Simulation summary

Compound; Symmetry; System; Method; Remark; Seebeck coefficient at 600 K (doping 1e+18 per cm³) [μV/K]; Seebeck coefficient at 600 K (doping 1e+19 per cm³) [μV/K]; Seebeck coefficient at 600 K (doping 1e+20 per cm³) [μV/K]; Seebeck coefficient at 600 K (doping 1e+21 per cm³) [μV/K]
PtSnS4; P2/m; electrons; r2SCAN + SOC; The undoped crystal's own electrons and holes change the coefficient by 10 μV/K or more up to 10¹⁸ per cm³ at 900 K, and the second set's often at heavier doping and lower temperature too. Those values hang on the gap, and on giving electrons and holes the same relaxation time. r2SCAN usually makes a gap too narrow. HSE06 gives these bands a gap of 1.82 eV; -680; -482; -291; -133